{"compound": "Ag5 Bi1 Te6(010) slab", "space_group": "#12", "system": "film 6.2 angstroms in thickness", "method": "DFT (PBEsol)", "average DOS within approximately ±0.2 eV of the Fermi level [states/eV per atom]": 0.754}
{"compound": "La2Ni3Ga2", "space_group": "P21/m", "system": "Sn substituting for Ga, 1 in 8", "method": "MS-PBEl", "average DOS within approximately ±0.4 eV of the Fermi level [states/eV per atom]": 0.663}